Simulation summary

compound	space group	system	functional	remark	result
MgHg2SSe2	P3m1, No. 156	-	vdW-DF-cx	-	average volume per atom 22.0 Å³/atom
Mg2Hg3ZnS6	P3m1	-	mBJ	-	calculated energy band gap 1.57 eV
CsTcI6	R-3m, No. 166	-	PBEsol	-	mean density of states in a window of roughly ±0.2 eV centred on E_F 1.420 states/eV per atom
GeSeS	P2/m	on the lattice of PbSeS	PBEsol	doubtful: the gap is so narrow that the bands may be inverted	electron effective mass 0.11 m₀
MgTaCo4Ga2	P4/mmm	+2.25% uniaxial strain along [110], other dimensions held	OFR2	-	mean density of states in a window of roughly ±0.2 eV centred on E_F 0.504 states/eV per atom; spin polarisation near the Fermi level 61.56 %; largest on-site spin moment 0.429 Bohr magnetons
CrRu2Ni9	P4/mmm	-	SevenNet-l3i5 (machine-learned potential)	-	enthalpy of formation 0.03 eV atom⁻¹
BaAg2SiS3Se	Cmm2, No. 35	-	r²SCAN	-	calculated energy band gap 1.18 eV
GaCoF6	R-3, No. 148	uniaxial [0001] strain of -1.5%	r²SCAN+SOC	-	magnetic moment per atom 0.50 μ_B/atom
CoPt2Ni3Si6	P4mm	-	HSE06	-	mean density of states in a window of roughly ±0.4 eV centred on E_F 0.130 states/eV per atom
Ir3Rh5	P4/mmm	-	WC	-	mean density of states in a window of roughly ±0.2 eV centred on E_F 1.119 states/eV per atom
YMgAsO	P4/nmm, No. 129	-	PBEsol	-	enthalpy of formation -2.01 eV atom⁻¹
SiCl3	R-3	-2.4% biaxial strain in the (0001) plane	rev-vdW-DF2	-	calculated smallest direct gap 5.094 eV